When the Nᵢ defect in 4H-silicon carbide in P6₃mc, hexagonal (minimum-energy configuration at every charge state) is calculated with DD-r2SCAN (remark: not checked against measurements), the lowest principal elastic dipole moment at charge -1 and E_F = E_v (positive sign: defect expands the lattice) is 5.9 eV, the intermediate principal double-force moment of the defect (elastic dipole, positive = expansive), charge -1, Fermi level at the top of the valence band is 6.4 eV and the maximum eigenvalue of the elastic dipole tensor P_ij for q = -1 and E_F = E_VBM (positive = expansive) is 34.8 eV.
We ran r²SCAN on the V(O)–V(O) complex in monoclinic hafnium oxide (minimum-energy configuration at every charge state) (remark: the supercell may bias an open shell's anisotropy; not checked against measurements) and found that its lowest principal elastic dipole moment at charge +1 and E_F = E_v (positive sign: defect expands the lattice) is -5.7 eV, its intermediate principal double-force moment of the defect (elastic dipole, positive = expansive), charge +1, Fermi level at the top of the valence band is -4.2 eV and its maximum eigenvalue of the elastic dipole tensor P_ij for q = +1 and E_F = E_VBM (positive = expansive) is -0.6 eV.
When the B(Al)–V(N) complex in wurtzite aluminum nitride (minimum-energy configuration at every charge state) is calculated with r²SCAN (remark: not checked against measurements), the lowest principal elastic dipole moment at charge +1 and E_F = E_v (positive sign: defect expands the lattice) is -19.1 eV, the intermediate principal double-force moment of the defect (elastic dipole, positive = expansive), charge +1, Fermi level at the top of the valence band is -12.3 eV and the maximum eigenvalue of the elastic dipole tensor P_ij for q = +1 and E_F = E_VBM (positive = expansive) is -1.6 eV.
We ran HSE06 on the Ga(Si)–N(Si) complex in diamond cubic silicon in Fd3̄m, cubic (minimum-energy configuration at every charge state) and found that its lowest principal value of the force dipole tensor at defect charge q = 0 (positive when it dilates the crystal) is -13.5 eV, its P_2 (q = 0), elastic dipole tensor eigenvalue with P_1 ≤ P_2 ≤ P_3 (positive for expansion) is -13.5 eV and its elastic dipole tensor, max. principal value (q = 0, > 0 for expansion) is -6.3 eV.
We ran DD-r2SCAN on the Cu(Al) defect in α-alumina (minimum-energy configuration at every charge state) (remark: the supercell may bias an open shell's anisotropy; not checked against measurements) and found that its lowest principal elastic dipole moment at charge -1 and E_F = E_v (positive sign: defect expands the lattice) is 2.0 eV, its intermediate principal double-force moment of the defect (elastic dipole, positive = expansive), charge -1, Fermi level at the top of the valence band is 11.0 eV and its maximum eigenvalue of the elastic dipole tensor P_ij for q = -1 and E_F = E_VBM (positive = expansive) is 14.1 eV.